Q: What does r²SCAN give for Pt₂PuGeH (Cmcm, No. 63)?
A: The electric field gradient Vzz at Pt is -10.3 ×10²¹ V/m², the electric field gradient asymmetry η at the platinum nucleus is 0.99 and the electric field gradient asymmetry η at the germanium nucleus is 0.74.

Q: What does r2SCAN with HSE06 band edges give for substitutional vanadium on the titanium site in TiGeO₄ (Cmmm, No. 65)?
A: The classical barrier for nonradiative hole capture in charge state 0 is 0.23 eV.

Task: estimate the r²SCAN result for TiIr4Al3 (I4/mmm).
Answer: electric field gradient Vzz at Ir 11.6 ×10²¹ V/m² and electric field gradient asymmetry η at the iridium nucleus 0.19

Q: What does HSE06 + SOC give for Bi₃AsTe₆ (R3m, No. 160)?
A: The intrinsic Saa(300 K) is -11 μV/K, the intrinsic Saa(600 K) is -17 μV/K, the intrinsic Saa(900 K) is -30 μV/K, the Seebeck tensor component Scc at 300 K without doping is 302 μV/K, the Seebeck tensor component Scc at 600 K without doping is 227 μV/K and the Seebeck tensor component Scc at 900 K without doping is 173 μV/K.